Calculated properties

crystal & space group & theory & computed smallest direct gap [eV] \\
\hline
Ga4NPAs2 & I-4 & HSE06 & 1.262 \\